Calculated properties

crystal; system; functional; remark; Bader atomic charge Q(Ne) [e]; maximum atomic displacement of the glass [Å]; strain energy E_strain of the host glass [eV]
amorphous-phase HfAl2O5; one Ne atom, at one cell's bottleneck, in a ring of 2 Al, 2 Hf and 4 O atoms, centred 1.65 Å from the nearest atom of the undisturbed glass, closest contact Ne to Al 2.15 Å, at the transition state; r2SCAN+rVV10; a learned potential made the glass; -0.10; 0.53; 0.79
amorphous-phase GeSe2; one Ne atom, saddle-point configuration at one amorphous cell's bottleneck, nearest atom 2.06 Å from the bottleneck center in the gas-free matrix, minimum penetrant–matrix distance Ne–Se 2.75 Å; r2SCAN+rVV10; "a learned potential made the glass; the top is approximate, as no saddle converged"; -0.05; 0.78; 0.32